DFT results

| Formula | Space group | System | Theory | Result | experimental value |
|---|---|---|---|---|---|
| MgGa2Se4 | I-4 | - | PBE | density 4.30 g/cm³; energy above competing phases -14 meV/atom; cohesive energy 3.26 eV/atom | - |
| monoclinic ZnGdI5 | C2/m | - | r2SCAN+rVV10 | density 5.04 g/cm³; energy above competing phases 21 meV/atom; cohesive energy 3.07 eV/atom | - |
| NiF3 | R-3 | - | r2SCAN+U | density 4.48 g/cm³; energy above competing phases -97 meV/atom | - |
| monoclinic AuLu17Sr6O32 | Pm | - | HSE06 | density 9.03 g/cm³; energy above competing phases 63 meV/atom | - |
| tetragonal TlRbS2 | I4/mcm | - | r2SCAN+rVV10 | density 5.35 g/cm³; energy above competing phases -30 meV/atom; cohesive energy 3.13 eV/atom | - |
| tetragonal Li2NaBN2 | P42/mnm | - | PBE | density 1.90 g/cm³; energy above competing phases 41 meV/atom; cohesive energy 4.20 eV/atom | - |
| orthorhombic Cu3Sr2O5 | Cmmm | - | r2SCAN | density 5.63 g/cm³; energy above competing phases 7 meV/atom; cohesive energy 4.65 eV/atom | - |
| tetragonal Zn2Sr | P42/mmc | non-spin-polarized | r2SCAN | density 4.80 g/cm³; cohesive energy 1.83 eV/atom; states at Fermi level 0.64 per eV per atom | - |
| orthorhombic PaCsF6 | Cmme | - | r2SCAN+rVV10 | density 5.21 g/cm³; energy above competing phases -39 meV/atom; cohesive energy 5.54 eV/atom | - |
| vacancy-ordered double perovskite cesium hexaiodotellurate(IV) | - | - | r2SCAN+rVV10 | density 4.81 g/cm³; cohesive energy 2.37 eV/atom | density = 4.7 g/cm³ (cubic) |
| hexagonal Au6U2Ba | P6/mmm | - | PBE | density 13.70 g/cm³; cohesive energy 4.04 eV/atom; states at Fermi level 1.341 per eV per atom | - |
| monoclinic RbSb | P21/c | - | r2SCAN+rVV10 | density 4.16 g/cm³; energy above competing phases -44 meV/atom; cohesive energy 2.38 eV/atom | RbSb (phase not stated): density = 4.08 g/cm³ (X-ray) |
| triclinic Ta3Pb2KO10 | P1 | - | r2SCAN | density 8.09 g/cm³; cohesive energy 6.28 eV/atom | - |
| monoclinic Nd4O9 | C2/m | - | r2SCAN+rVV10 | density 6.27 g/cm³; energy above competing phases 147 meV/atom | - |
| rock-salt rubidium iodide | - | - | r2SCAN+rVV10 | density 3.62 g/cm³; energy above competing phases -283 meV/atom; cohesive energy 2.85 eV/atom | density = 3.55 g/cm³ (cubic, 298 K), cohesive energy = 2.67 eV per atom (heats of formation) |
| KCu2O4 | C2/m | - | r2SCAN+rVV10 | density 3.74 g/cm³; energy above competing phases 131 meV/atom; cohesive energy 3.70 eV/atom; states at Fermi level 0.38 per eV per atom | - |
| Sc4Ni5Ga3 | Pm | - | PBE | density 6.09 g/cm³; energy above competing phases 38 meV/atom; cohesive energy 4.60 eV/atom; states at Fermi level 0.66 per eV per atom | - |
| Co16Nb6Si7 G phase | - | - | r2SCAN | density 8.10 g/cm³; energy above competing phases -6 meV/atom; cohesive energy 5.53 eV/atom; states at Fermi level 0.63 per eV per atom | - |
| orthorhombic K2Ca2CuO8C2 | Fmmm | - | r2SCAN | density 3.14 g/cm³; energy above competing phases 79 meV/atom; cohesive energy 5.23 eV/atom | - |
| cubic Sb4Si3S12 | P-43m | - | r2SCAN | density 1.81 g/cm³; cohesive energy 3.47 eV/atom | - |
| Cr2OsO6 | P42/mnm | - | r2SCAN+U | density 7.10 g/cm³ | - |
| hexagonal OsZrAs | P-62m | - | r2SCAN | density 11.93 g/cm³; energy above competing phases 171 meV/atom; cohesive energy 6.28 eV/atom; states at Fermi level 0.70 per eV per atom | - |
| orthorhombic Zn2Mn2KAs3 | Pmmm | - | r2SCAN | density 4.81 g/cm³; cohesive energy 2.84 eV/atom | - |
| orthorhombic Al2NiSc | Cmcm | - | r2SCAN | density 4.15 g/cm³; energy above competing phases -56 meV/atom; cohesive energy 4.65 eV/atom; states at Fermi level 0.40 per eV per atom | - |
| triclinic VNa3NF5 | P-1 | - | r2SCAN+U | density 2.76 g/cm³; energy above competing phases 65 meV/atom | - |
| orthorhombic Mn2NaO4 | Imma | - | r2SCAN | density 4.24 g/cm³; cohesive energy 4.72 eV/atom | - |
| Mg2Fe3Ge | R-3m | - | PBE | density 5.54 g/cm³; energy above competing phases 66 meV/atom; cohesive energy 3.65 eV/atom; states at Fermi level 0.74 per eV per atom | - |
| KTlF4 | I41/a | - | PBE | density 5.06 g/cm³; energy above competing phases 40 meV/atom; cohesive energy 3.40 eV/atom | KTlF4 (P31): density = 5.65 g/cm³ (measured density) |
| orthorhombic CuKF4 | Cmcm | - | HSE06 | density 3.36 g/cm³ | - |
| orthorhombic CaSbO2Cl | Pbcm | - | r2SCAN | density 4.41 g/cm³; cohesive energy 4.60 eV/atom | - |
| orthorhombic NbThO4F | Pnma | - | r2SCAN | density 5.73 g/cm³; energy above competing phases 78 meV/atom; cohesive energy 7.03 eV/atom | - |
| cubic MnTiLiH6 | F-43m | - | r2SCAN | density 3.43 g/cm³; energy above competing phases -9 meV/atom; cohesive energy 2.93 eV/atom | - |